Q: What does WC give for rocksalt AlN (uniaxial strain ε = -3% along [110])?
A: The calculated band gap is 4.60 eV.
When AlN (phase not stated) is measured, the band gap is 6.08 eV (2 K, strain-free, from free exciton energies).